{"formula": "C10H9ClN2O4", "sg": "P21", "xc": "r2SCAN+rVV10", "occupation n_2p per N atom": 2.9, "occupied N 2p band center relative to the valence band maximum [eV]": -6.12, "occupation n_3p per Cl atom": 5.1, "occupied Cl 3p band center relative to the valence band maximum [eV]": -2.35}
{"formula": "Ag6BaZn6", "sg": "Immm", "xc": "r²SCAN", "occupation n_5p per Ba atom": 6.0, "DOS-weighted average of E − EF over occupied Ba 5p states [eV]": -13.45, "occupation n_4d per Ag atom": 9.9, "DOS-weighted average of E − EF over occupied Ag 4d states [eV]": -5.05, "occupation n_3d per Zn atom": 10, "DOS-weighted average of E − EF over occupied Zn 3d states [eV]": -7.62}